MoCuAl4 [P4/mmm] by DFT-PBEsol (remark: without LO-TO splitting) → highest phonon wavenumber at q = 0 (without LO–TO splitting) 330 cm^-1
NiCo₂YB [P4/mmm], same cell size and shape as YRh₂NiB by DFT-r2SCAN → net magnetic moment μ 0.58 μB/atom
PbKF₃ [Pmmn] by DFT-r2SCAN → atomic volume 20.4 Å3/atom
Sc₂TeSe₃ [P1], -1.5% biaxial strain parallel to (010) by DFT-r2SCAN → atomic volume 25.8 Å3/atom
BiSeI [C2/m] by DFT (LDA) → harmonic mean of the directional hole effective masses 0.724 mₑ
LaFr₃F₆ [I4/m] by DFT-PBEsol → atomic volume 26.0 Å3/atom
Hf₃TeS₂H₃Br₃ [Cm] by r2SCANh → calculated electronic band gap 2.71 eV
SnGe₅N₈ [F4̄3m], -0.8% biaxial strain parallel to (001) by BEEF-vdW → E_strain 1.406 meV atom⁻¹, average in-plane normal stress (+ tensile, − compressive) -2.443 GPa
Al₂GaInN₄ [R3̄m], under uniaxial strain of -3% in the [0001] direction by DFT-r2SCAN (remark: without LO-TO splitting) → highest phonon wavenumber at q = 0 (without LO–TO splitting) 767 cm^-1
Cu₂AgPd₃ [P3̄m1] by PET-OMat-S (machine-learned potential) → frequency of the lowest Γ-point optical mode (negative values denote imaginary frequencies) 48.06 cm^-1
W2IrPt [I4/mmm] by DFT-r2SCAN → resistivity ρ at 300 K 16.4 μΩ-cm
AlW₂ZrC₂ [P6₃/mmc] by DFT-PBEsol (remark: without LO-TO splitting) → highest phonon wavenumber at q = 0 (without LO–TO splitting) 684 cm^-1
Ga3Al2N4P [Cm], +2% biaxial strain in the (010) plane by HISS → calculated minimum vertical band gap 1.635 eV, E_strain 11.90 meV atom⁻¹, average in-plane normal stress (+ tensile, − compressive) 7.653 GPa
Ag4Al [Immm] by DFT-r2SCAN (remark: without LO-TO splitting) → highest phonon wavenumber at q = 0 (without LO–TO splitting) 210 cm^-1
PbCsSb [P6₃mc] by DFT-PBEsol → C13 12.67 GPa, C33 30.58 GPa, C44 12.65 GPa, polycrystalline Poisson's ratio ν (Hill average) 0.273, isotropic aggregate V_P 2.364 km/s, transverse elastic wave velocity in the polycrystal 1.321 km/s
Ba2SnO4 [Fddd] by DFT-PBEsol → calculated electronic band gap 2.61 eV
InMoHfN [P3̄m1] by DFT-r2SCAN → electronic DOS in a window of about ±0.2 eV centered on the Fermi energy 0.659 states/eV per atom
tetragonal GeO₂, under +5.4% shear between [001] and [100] by GLLB-SC → calculated minimum vertical band gap 3.641 eV; vs expt.: unstrained GeO2 (rutile, P42/mnm): band gap = 4.68 eV
Ga₂AlAu₃O₆ [C2/m] by DFT-PBEsol → modulus of rigidity (Hill average) 64.14 GPa, modulus of elasticity (Hill average) 172.0 GPa, polycrystalline Poisson's ratio ν (Hill average) 0.341, isotropic aggregate V_P 5.122 km/s, transverse elastic wave velocity in the polycrystal 2.516 km/s
CaMg5N4 [C2] by r2SCAN+D4 → atomic volume 12.8 Å3/atom
NbAsS [Immm] by DFT-PBEsol → electronic DOS in a window of about ±0.2 eV centered on the Fermi energy 0.738 states/eV per atom
LaRh2PtB [P4/mmm] by DFT-r2SCAN → electronic DOS in a window of about ±0.4 eV centered on the Fermi energy 0.211 states/eV per atom
Al₂CuNi [R3m] by DFT-PBEsol → C13 81.06 GPa, C33 259.4 GPa, C44 60.88 GPa, polycrystalline Poisson's ratio ν (Hill average) 0.313, isotropic aggregate V_P 5.933 km/s, transverse elastic wave velocity in the polycrystal 3.094 km/s
MgLuNi2P2 [P-3m1], on the lattice of MgLaNi2P2 by r2SCAN+rVV10 → electronic DOS in a window of about ±0.2 eV centered on the Fermi energy 0.586 states/eV per atom
Mo₂SbP [Pmn2₁] by DFT-PBEsol → atomic volume 16.6 Å3/atom
Ga₆N₂P₃As [P3m1] by DFT-r2SCAN (remark: without LO-TO splitting) → highest phonon wavenumber at q = 0 (without LO–TO splitting) 630 cm^-1
MnFe7 [Fm-3m] by DFT-r2SCAN → net magnetic moment μ 2.92 μB/atom
PtIrNiNb [Pmmm] by AM05 → atomic volume 14.1 Å3/atom
Zn₃HgS₄ [P4̄3m] by GW (G₀W₀@HSE06) → calculated minimum vertical band gap 2.668 eV
Ba2Sn3PbO6 [P1] by DFT-PBEsol → static dielectric constant ε_0 15.3
PtRhCu2 [Fm-3m] by MACE-MPA-0 (machine-learned potential) (remark: without LO-TO splitting) → highest phonon wavenumber at q = 0 (without LO–TO splitting) 205 cm^-1
Zn₄S₃Se [Pmn2₁] by PET-OMat-S (machine-learned potential) → atomic volume 21.0 Å3/atom